Simulation summary

the (11-20) AsCoO6Sr surface (#149) (film thickness 4.9 Å) was studied in r²SCAN, where its γ_surf equals 0.63 J m-2.
Within r2SCAN+rVV10, Cd replacing Cu (site 2 of 2) in copper tin chloride (Cu2SnCl6) (#146) (1 out of 8) is found to have a net spin magnetic moment per cell of 1 Bohr magnetons and a largest on-site spin moment of 0.217 Bohr magnetons.
Within HSE06, the (101) surface of Hf5Fe4Al intermetallic (#123) (film thickness 12.2 Å) is found to have a density of states within about 0.2 eV of the Fermi energy of 0.347 states/eV per atom and a largest on-site spin moment of 2.805 Bohr magnetons.
silver chromium gallium fluoride (Ag2CrGaF8) (#65) was studied in GGA-PBEsol, where its heat of formation equals -2.00 eV per atom.
Within r²SCAN, Ag2Au6Ga2Sb (Cm) (remark: doubtful: it relaxed to a cell whose proportions differ from the given one's by over 8%) is found to have a heat of formation of -0.04 eV per atom.
Within LDA, yttrium aluminum selenide (Y3AlSe2) (#71) is found to have a density of states within about 0.2 eV of the Fermi energy of 0.247 states/eV per atom.
Within GGA-PBEsol, the (100) ordered Mg0.2Zn0.8Se surface (#82) (film thickness 9.0 Å) is found to have an ionisation energy of 5.75 eV.
Within r2SCAN+SOC, a neutral Cu vacancy defect in YPt2Cu intermetallic (#123) (periodic cell with 32 atoms) is found to have a density of states within about 0.4 eV of the Fermi energy of 0.200 states/eV per atom.
ordered Sr2PtCd3Al0.5Ga3.5 (#121) was studied in MS1, where its density of states within about 0.4 eV of the Fermi energy equals 0.436 states/eV per atom.
Within SevenNet-0 (machine-learned potential), Pd replacing Cu (site 1 of 2) in YbCu2 intermetallic (#194) (1 out of 24) is found to have a substitution energy E_sub of -1.06 eV.
Within r²SCAN, Rb replacing Ba in barium hafnium tantalum oxide (Ba2HfTaO6) (#225) (1 out of 8) is found to have a substitution energy E_sub of 0.80 eV.
FeRhPdZn (F-43m) was studied in LDA, where its density of states within about 0.2 eV of the Fermi energy equals 0.934 states/eV per atom, its average electron speed at the Fermi level equals 2.170 10⁵ m/s, its degree of spin polarisation around EF equals -80.69 % and its largest on-site spin moment equals 3.072 Bohr magnetons.
The (100) surface of TaRhNiZn intermetallic (#119) (film thickness 7.7 Å) was studied in r²SCAN, where its work function φ equals 4.64 eV.
Within r²SCAN, ordered ZnSn0.75Ge0.25N2 (#1) is found to have a me* of 0.10 mₑ.
Within GGA-PBEsol, the (101) C2NTi6 surface (#136) (film thickness 8.7 Å) is found to have a work function φ of 3.40 eV.
A neutral N vacancy defect (site 2 of 3) in barium zirconium tungsten nitride (BaZrWN4) (#11) (periodic cell with 28 atoms) was studied in HSE06, where its calculated widest DOS gap near the Fermi level EF equals 1.077 eV, its calculated gap between the highest occupied and lowest unoccupied levels equals 0.626 eV, its net spin magnetic moment per cell equals 1 Bohr magnetons and its largest on-site spin moment equals 0.129 Bohr magnetons.
Within HSE06, Se replacing P (site 1 of 6) in Al3In4P6Sb (#1) (1 out of 12) is found to have a calculated widest DOS gap near the Fermi level EF of 1.578 eV and a calculated gap between the highest occupied and lowest unoccupied levels of 0.000 eV.
Within r2SCAN+rVV10, Cr substituting for Ta in wolframite-type GaTaO4 (P2/c) (1 in 8) is found to have a calculated gap between the highest occupied and lowest unoccupied levels of 0.792 eV.
Within GGA-PBEsol, vanadium replacing Ga in delafossite CuGaO2 (#166) (x_V = 14.3%) is found to have a photon energy at which the absorption coefficient reaches 10 μm⁻¹ of 2.742 eV, a spectral reflectance at 589 nm of 23.85 %, a real part of the complex refractive index at 589 nm of 2.860, an imaginary part of the refractive index at 589 nm of 0.352, a real part of the complex refractive index at 193 nm of 1.798 and an imaginary part of the refractive index at 193 nm of 1.159.
SrPbTi6O14 (Pm) was studied in HSE06, where its median photon energy hν for optical transitions equals 7.714 eV.
Within GGA-PBEsol, the (10-10) surface of Ti2NiAl3 intermetallic (#194) (film thickness 13.2 Å) is found to have a γ_surf of 1.87 J m-2.
The (10-10) surface of cesium lead chloride (Cs2PbCl6) (#164) (film thickness 6.3 Å) was studied in LDA, where its EA equals 4.75 eV.
A neutral Pd vacancy in PdGeTe (P213) (24-atom cell) was studied in r²SCAN, where its mean radial displacement of the defect's first coordination shell (positive outward) equals 0.217 angstrom and its largest host-atom relaxation distance equals 0.595 angstrom.
Within vdW-DF3-opt1, the (11-20) surface of indium selenide (In3Se) (#166) (film thickness 3.9 Å) (remark: doubtful: it includes the strain energy of another functional's geometry) is found to have a γ_surf of 0.48 J m-2.